{"compound": "interstitial O at the C54-TiSi2(001)/Ti-terminated TiN(111) coincidence interface", "system": "area per solute 1.38 nm², commensurate at 7:19 surface cells, twist angle of 4.2°, in-plane strains of -3.1% and -3.6% in TiN, lattice axes labelled a < b < c", "method": "DFT (r2SCAN)", "remark": "not checked against measurements; an idealized interface, with no sites tried inside the TiN; may not be fully relaxed; the host has moments that may be an artifact; the interface was relaxed in a higher electronic state; the conductor would break within itself first", "interstitial-solute segregation energy to the TiSi2 fracture surface from bulk TiSi2 (negative for favorable segregation) [eV]": -3.00}